First-principles data

compound, space group, system, theory, calculated E_g [eV]
CsCl-type HfRu, -, "(110) biaxial strain, ε_∥ = -3%, ε_⊥ = 0", PBEsol, 0.00
HfRuSi, No. 216, at p = 16 GPa, PBE, 0.00
La₂AlRuSe₆, No. 123, -, PBEsol, 0.00
ScMnSi, P-62m, no spin, r2SCAN, 0.00